DFT results

| Formula | Space group | Theory | Remark | Result |
|---|---|---|---|---|
| GaBiSO6 | No. 149 | PBEsol | doubtful: two programs disagree under PBEsol | static dielectric constant 34.7 |
| AlZn2Sc3Mg3 | No. 189 | HSEsol | doubtful | density of states within about 0.2 eV of the Fermi level 0.515 states/eV per atom |